Calculated properties

Q: What does HSE06+BSE give for CaH4O2Br2 (space group C2/m)?
A: The index of refraction at 589 nm (excitons included) is 1.773.

Q: What does HSE06+BSE give for Zn2PN3 (space group Cmc21)?
A: The index of refraction at 589 nm (excitons included) is 2.263.

Q: What does HSE06+BSE give for PbGe<sub>2</sub>Cl<sub>6</sub> (space group #12)?
A: The index of refraction at 589 nm (excitons included) is 2.215.

Task: estimate the G0W0+BSE result for ordered Mg<sub>0.5</sub>Zn<sub>0.5</sub>S (space group #115) ((001) plane strained biaxially by +1.5%).
Answer: index of refraction at 589 nm (excitons included) 2.262